Calculated properties

K2Hf3O6(O2) [P21/m] / r2SCAN0 / static dielectric constant ε_0: 10.6
niobium vanadium oxide (NbVO5) [P21/c] / r2SCAN+U+rVV10 / static dielectric constant ε_0: 47.7
manganese metasilicate clinopyroxene / r2SCAN+U, with HSE06's ε∞ / static dielectric constant ε_0: 8.5 [measured: MnSiO3 (rhodonite, P-1): static permittivity = 7.1]
lutetium pyrosilicate [P-31m] / r2SCAN0 / static dielectric constant ε_0: 7.1
Sn3GeS4 [R3] / r2SCANh / static dielectric constant ε_0: 16.7
strontium protactinium phosphide (Sr2PaP3) [C2/m] / r2SCAN+rVV10 / static dielectric constant ε_0: 21.5
SrGdTiVO6 [P21] / r2SCAN+U, with HSE06's ε∞ / static dielectric constant ε_0: 45.8
NbO(PO4) [Pna21] / r2SCAN meta-GGA / static dielectric constant ε_0: 51.7
zinc beryllium nitride (ZnBe2N2) [I4/mmm] / r2SCANh / static dielectric constant ε_0: 8.0
CdSn3GeTe2Se3 [P3m1] / r2SCANh / static dielectric constant ε_0: 57.7
KMg4(PO4)3 [Pnnm] / r2SCAN meta-GGA / static dielectric constant ε_0: 6.4
Al7O3(PO4)5 [C2] / r2SCAN meta-GGA / static dielectric constant ε_0: 4.8
β-B2O3 [Cmc21] / r2SCAN meta-GGA / static dielectric constant ε_0: 6.2 [measured: B2O3 (amorphous): static permittivity = 3.2 (trace sodium oxide impurity)]
barium yttrium oxide (Ba3Y2O6) [I4/mmm] / r2SCAN meta-GGA / static dielectric constant ε_0: 46.6
bismuth tantalate [P-1] / HSE06 hybrid DFT / static dielectric constant ε_0: 49.7 [measured: BiTaO4 (phase not stated): static permittivity = 43.5 (ceramic, at microwave frequency)]
potassium sodium tin chloride (KNaSn2Cl6) [R3] / r2SCAN+rVV10 / static dielectric constant ε_0: 10.3